## TiMo$_2$Al$_2$ in P4/mbm, no. 127
SevenNet-l3i5 (machine-learned potential) results
remark: doubtful: it relaxed to a cell whose proportions differ from the given one's by over 8%
bulk modulus: 171 GPa